Simulation summary

| crystal | system | theory | remark | result |
|---|---|---|---|---|
| self-supporting (110)-cut sheet of orthorhombic HfO2 (polar space group Pmn2_1, No. 31) made up of 5 layers of cations | top and bottom surfaces each with 2 O swapped for as many NH per 47 Å², Miller indices of the 3.4 × 5.1 × 3.8 Å cell | one-shot HSE06 on r2SCAN+rVV10 orbitals and geometries | not checked against measurements; sensitive to the arrangement of H; the k-mesh can miss a band edge | electron affinity (EA) based on the bulk conduction band edge, averaged over the top and bottom surfaces 1.47 eV |
| slab model of the monoclinic ZrO2 (010) surface (P21/c, free-standing, 6 cation layers) | 1 H2O adsorbed on each surface per 27 Å² cell | one-shot HSE06 on r2SCAN+rVV10 orbitals and geometries | not checked against measurements; sensitive to the arrangement of H; the k-mesh can miss a band edge | E_vac − E_CBM(bulk) at the surface with the higher vacuum level 2.52 eV; EA (bulk band edge, lower-vacuum-level surface) 2.25 eV |
| substrate-free Hf0.5Zr0.5O2 film 6 cation layers thick, cut parallel to the (001) plane of the non-polar Pbcn crystal | 2 H2O adsorbed on each side of the slab per 28 Å² cell, Hf and Zr on alternating planes, indexed to a 5.0 × 5.7 × 5.2 Å bulk cell | HSE06 on r2SCAN+rVV10 geometries | not checked against measurements; sensitive to the arrangement of H; the k-mesh can miss a band edge | electron affinity (EA) based on the bulk conduction band edge, averaged over the top and bottom surfaces 1.60 eV |